At the DFT (LDA) level, C2VZr (space group No. 194) (remark: doubtful: it includes the strain energy of another functional's geometry) shows a formation energy of -0.7 eV per atom.

At the DFT-HSE06 level, Cd2HgSe2Te (space group No. 8) shows a calculated band gap of 0.8 eV.

According to DFT (LDA), CsCl-type LiHg (space group Pm-3m) has a calculated band gap of 0.0 eV.

According to r2SCAN+D3(BJ), MoS3SeTi (space group No. 156) (+1.5% uniaxial strain parallel to [11-20]) has a density of states within about 0.2 eV of the Fermi level of 0.357 states/eV per atom, an energy relative to the unstrained cell of 2.141 meV/atom and a uniaxial stress, positive in tension of 2.348 GPa.